1. YSc2InN4 (R3m), -3.6% biaxial strain in the (0001) plane: LDA CBM effective mass 0.35 m_0
2. Ge2SiN4 (Cc): r²SCAN CBM effective mass 0.30 m_0
3. Ga2SeS (P6_3mc), biaxially strained by +0.75% in the (0001) plane: PBE+D3(BJ) CBM effective mass 0.15 m_0
4. griceite (LiF), [001] axis strained uniaxially by +1.6%: LDA CBM effective mass 0.97 m_0
5. MoSe2, two-dimensional crystal, uniaxially strained in-plane by -1.2%, normal to a shortest lattice vector: PBE CBM effective mass 0.56 m_0
6. LiAgGa2S4 (I-42m), biaxially strained by +2.4% in the (001) plane: PBEsol+D3 (remark: doubtful: the differences between the cells may be largely numerical noise or rounding) CBM effective mass 0.22 m_0
7. TiZrO4 (R-3m), under an applied pressure of 20 GPa: LDA CBM effective mass 1.32 m_0
8. KLiNb2O6 (R3): PBEsol CBM effective mass 1.07 m_0
9. MgZn3O4 (P3m1): LDA CBM effective mass 0.21 m_0
10. La3NbO7 (Cmcm), [100] axis strained uniaxially by -1.2%: LDA (remark: doubtful) CBM effective mass 1.42 m_0
11. CdSnO2 (P4/nmm): r²SCAN+D3(BJ) CBM effective mass 0.46 m_0
12. Hf2TiS6 (C2/m): r²SCAN+D3(BJ) CBM effective mass 0.74 m_0